When the Al_Hf–Lu_Hf pair in monoclinic HfO2 (No. 14) is calculated with hybrid DFT (HSE06) (remark: the host may rearrange around Al_Hf–Lu_Hf(0)), the binding energy E_b for Al_Hf[0] + Lu_Hf[0] ⇌ (Al_Hf–Lu_Hf)[0] (positive if bound) is 1.25 eV.
We ran PBE0 on the Ca_Al–Mg_Al pair in α-Al2O3 and found that its binding energy E_b for Ca_Al[0] + Mg_Al[0] ⇌ (Ca_Al–Mg_Al)[0] (positive if bound) is 0.93 eV, its binding energy E_b for Ca_Al[0] + Mg_Al[-1] ⇌ (Ca_Al–Mg_Al)[-1] (positive if bound) is 0.33 eV and its binding energy E_b for Ca_Al[-1] + Mg_Al[-1] ⇌ (Ca_Al–Mg_Al)[-2] (positive if bound) is -0.48 eV.
When the Al_Si–S_O pair in alpha-quartz O2Si is calculated with DFT (r2SCAN), the binding energy E_b for Al_Si[+1] + S_O[+1] ⇌ (Al_Si–S_O)[+2] (positive if bound) is 2.57 eV, the binding energy E_b for Al_Si[0] + S_O[+1] ⇌ (Al_Si–S_O)[+1] (positive if bound) is 1.56 eV, the binding energy E_b for Al_Si[-1] + S_O[+1] ⇌ (Al_Si–S_O)[0] (positive if bound) is 1.64 eV and the binding energy E_b for Al_Si[-1] + S_O[0] ⇌ (Al_Si–S_O)[-1] (positive if bound) is 0.22 eV.
When the Al_Ge–Hf_Ge pair in alpha-quartz GeO2 (No. 152) is calculated with PBE0 (remark: the host may rearrange around Al_Ge–Hf_Ge(+1)), the binding energy E_b for Al_Ge[+1] + Hf_Ge[0] ⇌ (Al_Ge–Hf_Ge)[+1] (positive if bound) is 0.08 eV.
We ran PBE0 on Ga on Al's site next to Ga on Al's site in wurtzite AlN (P63mc) and found that its binding energy E_b for Ga_Al[0] + Ga_Al[0] ⇌ (Ga_Al–Ga_Al)[0] (positive if bound) is -0.01 eV.
When the In_Ge–F_i pair in Ge is calculated with hybrid DFT (HSE06), the binding energy E_b for Fermi energy at the valence band edge (positive if bound) is 0.61 eV, the binding energy E_b for Fermi energy at mid-gap (positive if bound) is 0.11 eV, the binding energy E_b for Fermi energy at the conduction band edge (positive if bound) is -0.27 eV and the binding energy E_b for neutral defects (positive if bound) is 0.85 eV.
We ran hybrid DFT (HSE06) on the Al_In–W_In pair in c-In2O3 and found that its binding energy E_b for Al_In[0] + W_In[+3] ⇌ (Al_In–W_In)[+3] (positive if bound) is 0.18 eV.
We ran PBE0 on the Hf_Zr–Ta_Zr pair in baddeleyite (O2Zr) and found that its binding energy E_b for Hf_Zr[0] + Ta_Zr[+1] ⇌ (Hf_Zr–Ta_Zr)[+1] (positive if bound) is 0.01 eV and its binding energy E_b for Hf_Zr[0] + Ta_Zr[0] ⇌ (Hf_Zr–Ta_Zr)[0] (positive if bound) is 0.00 eV.
We ran DFT (r2SCAN) on the Li_Zn–V_In pair in GaInO4Zn (No. 10) (ordered alloy) (remark: Li_Zn–v_In can rearrange into a lower defect) and found that its binding energy E_b for Li_Zn[-1] + V_In[-2] ⇌ (Li_Zn–V_In)[-3] (positive if bound) is -0.37 eV.
When the V_O–H_i pair in monoclinic Ga2O3 is calculated with PBE0 (remark: the atom fills the vacancy), the binding energy E_b for V_O[0] + H_i[+1] ⇌ (V_O–H_i)[+1] (positive if bound) is 0.48 eV.
We ran hybrid DFT (HSE06) on the In_Si–F_i pair in Si and found that its binding energy E_b for In_Si[-1] + F_i[+1] ⇌ (In_Si–F_i)[0] (positive if bound) is 0.78 eV.
When the O_N–Si_N pair in β-N4Si3 is calculated with DFT (r2SCAN) (remark: the host may rearrange around O_N(-1)), the binding energy E_b for O_N[-1] + Si_N[-1] ⇌ (O_N–Si_N)[-2] (positive if bound) is 0.34 eV.